DFT results

formula & space group & theory & cell volume per atom [Å3/atom] \\
\hline
NiAlNO & P4/nmm, #129 & r²SCAN & 10.4 \\
Mg4Hf4Cu3AgZn4 & P-43m, #215 & PET-OMat-S (machine-learned potential) & 17.0 \\